Compound; Symmetry; Functional; Shear modulus [GPa]; Young's modulus [GPa]; Poisson ratio; Density [g/cm³]; Hydrostatic bulk modulus [GPa]; Universal anisotropy index
Mg2TeSe; P4/mmm; DFT (r2SCAN); 38.6; 94.5; 0.22; 4.50; 56.7; 0.00
TaPd5Zn4; #123; DFT (r2SCAN); 66.2; 176; 0.33; 11.3; 172; 0.93
Ba2Mg2B2TeO10; #64; DFT (r2SCAN); 45.4; 120; 0.32; 5.04; 108; 2.6
Sc4Mg3Ga; #123; DFT (r2SCAN); 32.2; 81.3; 0.26; 3.04; 57.1; 4.6
Mg2AgAl3; #194; DFT (r2SCAN); 33.3; 87.1; 0.31; 3.64; 75.2; 0.24
YFe8Al4; #139; DFT (r2SCAN); 64.5; 164; 0.27; 5.87; 120; 1.2
Y4Ga5Ge2; P2/m; DFT (r2SCAN); 41.7; 106; 0.27; 5.97; 77.3; 1.1
MnIr2; #8; DFT (r2SCAN); 136; 347; 0.27; 17.4; 252; 0.20
Ta2Pt; Fmmm; DFT (r2SCAN); 55.1; 154; 0.39; 18.3; 239; 5.2
TiFeCuGa; #216; DFT (r2SCAN); 68.3; 178; 0.30; 7.50; 148; 1.6
Ba2CaS3; #164; r2SCAN+rVV10; 29.5; 74.1; 0.26; 3.90; 50.7; 0.72
La2Mg4IrCu; #38; DFT (r2SCAN); 24.2; 63.7; 0.32; 5.67; 57.4; 2.4
SrRh6Sn3Si; P-6m2; DFT (r2SCAN); 70.4; 184; 0.30; 9.42; 157; 0.30
Nb5V2; #139; DFT (r2SCAN); 32.4; 90.6; 0.40; 7.91; 146; 1.2
TiPdCuZn; F-43m; DFT (r2SCAN); 39.3; 109; 0.38; 8.39; 156; 4.2
Zr3Ni2Rh2As4; Pm; DFT (r2SCAN); 57.1; 152; 0.33; 8.04; 151; 0.42